First-principles data

We ran r2SCAN+rVV10 on AuMo6Te6 (C2, no. 5) and found that its atomic volume is 25.1 Å3/atom.
We ran r2SCAN meta-GGA on Na3Pu3TaS8 (R-3m, no. 166) and found that its atomic volume is 24.3 Å3/atom.